Simulation summary

optB88-vdW gives a (10-10) slab of hafnium vanadium nitride Hf2VN3 (P-3m1) (8.1-Å-thick slab) (remark: doubtful) a density of states within about 0.2 eV of the Fermi level of 0.513 states/eV per atom. MS-B86bl predicts that the (100) surface of UWC2 (Pnma) (11.2 Å film) has a density of states within about 0.2 eV of the Fermi level of 1.161 states/eV per atom. DFT (r2SCAN) gives the (100) surface of Sc2CoSi2 (P4/mbm) (9.1 Å film) a density of states within about 0.2 eV of the Fermi level of 0.717 states/eV per atom. DFT (LDA) gives the (100) surface of TaMnPt2 (I4/mmm) (5.8 Å film) a density of states within about 0.2 eV of the Fermi level of 0.974 states/eV per atom, a spin polarisation near the Fermi level of -10.34 % and a largest spin moment on one atom of 3.772 μB. hybrid DFT (HSE06) predicts that a (100) slab of Ta3WMo2 intermetallic (Cmmm) (4.6-Å-thick slab) has a density of states within about 0.2 eV of the Fermi level of 0.998 states/eV per atom. optB88-vdW predicts that a (100) slab of RhPtNi2 intermetallic (I-4m2) (7.3-Å-thick slab) has a density of states within about 0.2 eV of the Fermi level of 1.936 states/eV per atom, a spin polarisation near the Fermi level of -25.05 % and a largest spin moment on one atom of 0.632 μB. DFT (PBEsol) predicts that the strontium iridium silicide SrIr2Si2 (I4/mmm) has a density of states within about 0.2 eV of the Fermi level of 0.280 states/eV per atom, a shear modulus (Hill average) of 94.24 GPa, a Young's modulus (Hill average) of 226.8 GPa, an elastic constant C11 of 287.3 GPa, an elastic constant C12 of 110.3 GPa and an elastic constant C13 of 64.26 GPa. DFT (r2SCAN) gives a (101) slab of NiFe intermetallic (I4_1/amd) (12.5-Å-thick slab) a density of states within about 0.2 eV of the Fermi level of 0.910 states/eV per atom, a spin polarisation near the Fermi level of -68.22 % and a largest spin moment on one atom of 3.119 μB.